[r2SCAN] LaBi2O4I in P4/mmm, temperature: 300: proportion of heat-carrying phonon scattering due to four-phonon interactions in an r2SCAN BTE calculation at 300 K = 17 %, thermal-conductivity-weighted median phonon mean free path at 300 K from r2SCAN BTE calculations = 15.9 nm
[r2SCAN+rVV10] beta-strontium dibromide, temperature: 300: proportion of heat-carrying phonon scattering due to four-phonon interactions in an r2SCAN BTE calculation at 300 K = 10 %, thermal-conductivity-weighted median phonon mean free path at 300 K from r2SCAN BTE calculations = 8.3 nm
[r2SCAN+rVV10] ordered Ba2Hg0.5Zn0.5As2 in I222, temperature: 300: proportion of heat-carrying phonon scattering due to four-phonon interactions in an r2SCAN BTE calculation at 300 K = 6 %, thermal-conductivity-weighted median phonon mean free path at 300 K from r2SCAN BTE calculations = 21.4 nm
[r2SCAN+rVV10] TaO2I in Cmcm, temperature: 300: proportion of heat-carrying phonon scattering due to four-phonon interactions in an r2SCAN BTE calculation at 300 K = 12 %, thermal-conductivity-weighted median phonon mean free path at 300 K from r2SCAN BTE calculations = 40.0 nm
[r2SCAN] dipotassium selenide in Pnma, temperature: 300: proportion of heat-carrying phonon scattering due to four-phonon interactions in an r2SCAN BTE calculation at 300 K = 21 %, thermal-conductivity-weighted median phonon mean free path at 300 K from r2SCAN BTE calculations = 4.8 nm
[r2SCAN] lithium metathiogermanate in Imm2, temperature: 300: proportion of heat-carrying phonon scattering due to four-phonon interactions in an r2SCAN BTE calculation at 300 K = 14 %, thermal-conductivity-weighted median phonon mean free path at 300 K from r2SCAN BTE calculations = 59.4 nm
[r2SCAN+rVV10] YSiTe3 in R-3, temperature: 300: proportion of heat-carrying phonon scattering due to four-phonon interactions in an r2SCAN BTE calculation at 300 K = 8 %, thermal-conductivity-weighted median phonon mean free path at 300 K from r2SCAN BTE calculations = 56.9 nm
[r2SCAN+rVV10] sodium iodide in P6_3/mmc, temperature: 300: proportion of heat-carrying phonon scattering due to four-phonon interactions in an r2SCAN BTE calculation at 300 K = 22 %, thermal-conductivity-weighted median phonon mean free path at 300 K from r2SCAN BTE calculations = 12.5 nm
[r2SCAN] hexagonal delafossite copper scandium oxide, temperature: 300: proportion of heat-carrying phonon scattering due to four-phonon interactions in an r2SCAN BTE calculation at 300 K = 13 %, thermal-conductivity-weighted median phonon mean free path at 300 K from r2SCAN BTE calculations = 90.0 nm, r2SCAN gain in phonon thermal conductivity at 300 K with all elements monoisotopic = 2.6 %
[r2SCAN] Tl2Cu2ZrS4 in C2/m, temperature: 300: proportion of heat-carrying phonon scattering due to four-phonon interactions in an r2SCAN BTE calculation at 300 K = 23 %, thermal-conductivity-weighted median phonon mean free path at 300 K from r2SCAN BTE calculations = 3.7 nm
[r2SCAN] K3TlO2 in Imm2, temperature: 300: proportion of heat-carrying phonon scattering due to four-phonon interactions in an r2SCAN BTE calculation at 300 K = 20 %, thermal-conductivity-weighted median phonon mean free path at 300 K from r2SCAN BTE calculations = 5.5 nm
[r2SCAN] NaTl2GaF6 in Fm-3m, temperature: 300: proportion of heat-carrying phonon scattering due to four-phonon interactions in an r2SCAN BTE calculation at 300 K = 31 %, thermal-conductivity-weighted median phonon mean free path at 300 K from r2SCAN BTE calculations = 9.1 nm
[r2SCAN+rVV10] RbPt2Se3 in R-3m: proportion of heat-carrying phonon scattering due to four-phonon interactions in an r2SCAN BTE calculation at 300 K = 10 %, r2SCAN-BTE phonon thermal conductivity at 300 K, maximised over all directions = 3.72 W/m·K
[r2SCAN] CuZn2GaS4 in I-4, temperature: 300: proportion of heat-carrying phonon scattering due to four-phonon interactions in an r2SCAN BTE calculation at 300 K = 14 %, thermal-conductivity-weighted median phonon mean free path at 300 K from r2SCAN BTE calculations = 278.4 nm
[r2SCAN] La4OsBr4 in C2/c, temperature: 300: proportion of heat-carrying phonon scattering due to four-phonon interactions in an r2SCAN BTE calculation at 300 K = 15 %, thermal-conductivity-weighted median phonon mean free path at 300 K from r2SCAN BTE calculations = 5.0 nm
[r2SCAN] Cs3CuTiS4 in P2/c, temperature: 300: proportion of heat-carrying phonon scattering due to four-phonon interactions in an r2SCAN BTE calculation at 300 K = 18 %, thermal-conductivity-weighted median phonon mean free path at 300 K from r2SCAN BTE calculations = 3.5 nm
[r2SCAN] CsNbWN4 in P6_3, temperature: 300: proportion of heat-carrying phonon scattering due to four-phonon interactions in an r2SCAN BTE calculation at 300 K = 31 %, thermal-conductivity-weighted median phonon mean free path at 300 K from r2SCAN BTE calculations = 2.5 nm
[r2SCAN] trilithium vanadate in P6_3mc, temperature: 300: proportion of heat-carrying phonon scattering due to four-phonon interactions in an r2SCAN BTE calculation at 300 K = 6 %, thermal-conductivity-weighted median phonon mean free path at 300 K from r2SCAN BTE calculations = 46.0 nm
[r2SCAN] AgBiSbAs5P8 in Pnma, temperature: 300: proportion of heat-carrying phonon scattering due to four-phonon interactions in an r2SCAN BTE calculation at 300 K = 18 %, thermal-conductivity-weighted median phonon mean free path at 300 K from r2SCAN BTE calculations = 3.7 nm